First-principles data

crystal, symmetry, method, direction-averaged linear CTE at 300 K (MLIP) [10⁻⁶/K], average Grüneisen parameter at 300 K from a machine-learning potential, axial thermal expansivity along a at T = 300 K using a machine-learned force field [10⁻⁶/K], MLIP-predicted axial thermal expansion coefficient αb at 300 K [10⁻⁶/K], "αc (300 K, MLIP) [10⁻⁶/K]"
Ca3Ag3Sb2P, "P-62m, hexagonal", "PET-OMAD, quasi-harmonic to first order (on a structure that the potential relaxed and DFT didn't)", 23.5, 2.26, 24.5, 24.5, 21.6